DFT results

Within r²SCAN+SOC, a neutral W vacancy (site 2 of 3) in W3SnS7Se (P3m1) (36-atom cell) is found to have a N(E) within ~0.4 eV of E_F of 0.092 states/eV per atom.

A sheet of ZnPS3 (P-1) (1 layer) was studied in rVV10, where its CBM effective mass equals 0.38 m₀.

Within r2SCAN, strontium-site potassium in Sr₂TiRuO₆ (Fm-3m) (1 of 8 replaced) is found to have a ΔE_sub of 2.9 eV.

The (101) surface of Ca3Mg4 (I4/mmm) (11.1 Å film) was studied in r2SCAN, where its average distance from each atom to its closest neighbor equals 3.217 Å, its separation of the film's two opposite outermost atomic planes equals 10.22 Å and its closest atom–atom distance equals 3.016 Å.

The (10-10) surface of AuCrTe2 (R-3m) (6.8 Å film) was studied in HSE06, where its N(E) within ~0.2 eV of E_F equals 0.210 states/eV per atom, its near-E_F spin polarization equals 56.68 % and its largest local magnetic moment (spin contribution) equals 3.800 Bohr magnetons.

Within PBEsol, ordered Ga₀.₄Al₀.₆P (100) (C2) (8.6 Å thick) is found to have an IP of 5.2 eV.

Within PET-OMat-S+D3(BJ) (machine-learned potential), a two-dimensional (2D) nanosheet of ordered MoS₁.₅Se₀.₅ (Pmc2₁) (3-layer slab) is found to have a cleavage energy E_cl of 0.5 J m-2.

Within HISS, Y₃Sc₂ (001) (C2/c) (4.1 Å thick) is found to have a vacuum work function of 3.0 eV.

In₂GeSTe₂ (Fmm2) was studied in r2SCAN, where its N(E) within ~0.4 eV of E_F equals 0.365 states/eV per atom.

A neutral palladium-site vacancy (site 3 of 3) in Pd₅Au (C2/m) (supercell of 36 atoms, under gold-rich conditions) was studied in r2SCAN, where its E_form equals 1.1 eV.

Within r2SCAN, Fe₃B (Pnma) is found to have a N(E) within ~0.4 eV of E_F of 0.469 states/eV per atom, a near-E_F spin polarization of -38.70 % and a largest local magnetic moment (spin contribution) of 2.736 Bohr magnetons.

Within HSE06+D3, a two-dimensional (2D) nanosheet of ordered In₀.₅Ga₀.₅S₀.₅Se₀.₅ (P3m1) (2-layer slab) (remark: doubtful) is found to have a conduction band minimum below the vacuum level of 4.3 eV.

WSeO₆ (P312) was studied in PBEsol, where its volume equals 10 Å³/atom.

Within HSE06+D3(BJ), Bi₃SbS₂Se₄ (Pm) is found to have a calculated band-gap energy of 0.4 eV.

Within r²SCAN+rVV10, platinum-site indium (next to 5 Se and 1 Te) in ordered PtSe₁.₅Te₀.₅ (C2/m) (1 of 12 replaced) is found to have a N(E) within ~0.4 eV of E_F of 0.197 states/eV per atom.

Barium-site rubidium in Ba₂Nb₅O₉ (P4/mmm) (1 of 4 replaced) was studied in HSE06, where its N(E) within ~0.4 eV of E_F equals 0.113 states/eV per atom.